rev-vdW-DF2 predicts that H$_{2}$O on Mo(111) has a shortest bond from adsorbate O to surface Mo of 2.31 Å and a longest O-H bond length within the adsorbate of 0.99 Å.